DFT results

- monoclinic Sr2PdGe2 in No. 12: r2SCAN abs. cross section per particle volume (small sphere in water, 400–700 nm) 21 μm²/μm³, abs. cross section per particle volume (small sphere in water, 700–1350 nm) 8.2 μm²/μm³
- tetragonal Ti5Ru4Rh in No. 123: r2SCAN abs. cross section per particle volume (small sphere in water, 400–700 nm) 7.0 μm²/μm³, abs. cross section per particle volume (small sphere in water, 700–1350 nm) 3.7 μm²/μm³
- La3Pt2Ga4 in C2/m: r2SCAN abs. cross section per particle volume (small sphere in water, 400–700 nm) 20 μm²/μm³, abs. cross section per particle volume (small sphere in water, 700–1350 nm) 5.4 μm²/μm³
- orthorhombic Y2FeRh4B4 in No. 69: r2SCAN abs. cross section per particle volume (small sphere in water, 400–700 nm) 15 μm²/μm³, abs. cross section per particle volume (small sphere in water, 700–1350 nm) 3.9 μm²/μm³